With LDA, we obtain for Co3PdGe4 (C2/m) a theoretical electronic band gap of 0.0 eV.